Computed values

| formula | space group | case | theory | remark | result |
|---|---|---|---|---|---|
| Si2N2O | Cmc21 | B on Si's site next to N on O's site, in its lowest form at each charge | HSE06 | the supercell may bias an open shell's anisotropy; not checked against measurements | P$_{min}$ (q = -1, E$_F$ at VBM), lowest principal value of the elastic dipole tensor P$_{ij}$ (P > 0 for expansion) -5.0 eV; intermediate principal double-force moment of the defect (elastic dipole, positive = expansive), charge -1, Fermi level at the top of the valence band -4.0 eV; maximum principal elastic dipole, charge -1, E$_F$ − E$_{VBM}$ = 0 (positive for expansion) -1.4 eV |
| ZrSiO$_4$ (zirconium silicate) | No. 141 | $\mathrm{Al_{i}}$ defect, in the lowest-energy configuration along its migration path | r2SCAN | not checked against measurements | P$_{min}$ (q = +3, E$_F$ at VBM), lowest principal value of the elastic dipole tensor P$_{ij}$ (P > 0 for expansion) 7.4 eV; intermediate principal double-force moment of the defect (elastic dipole, positive = expansive), charge +3, Fermi level at the top of the valence band 9.9 eV; maximum principal elastic dipole, charge +3, E$_F$ − E$_{VBM}$ = 0 (positive for expansion) 19.0 eV |
| α-quartz SiO2 | P3221 | Al on Si's site next to C on Si's site, in its lowest form at each charge | DD-r²SCAN | the supercell may bias an open shell's anisotropy; not checked against measurements | lowest eigenvalue of the elastic dipole tensor in charge state 0 (positive for lattice expansion) -5.5 eV; second-largest principal component of the elastic dipole tensor for charge state 0 (positive if the defect expands the lattice) -2.3 eV; maximum eigenvalue of the elastic dipole tensor P$_{ij}$ for q = 0 (positive = expansive) 7.9 eV |
| 4H-silicon carbide | - | nearest-neighbor $\mathrm{Sc_{Si}}$–$\mathrm{Si_{C}}$ pair, ground-state structure at each charge state q | HSE06 | not checked against measurements | lowest eigenvalue of the elastic dipole tensor in charge state 0 (positive for lattice expansion) 13.7 eV; second-largest principal component of the elastic dipole tensor for charge state 0 (positive if the defect expands the lattice) 42.9 eV; maximum eigenvalue of the elastic dipole tensor P$_{ij}$ for q = 0 (positive = expansive) 42.9 eV |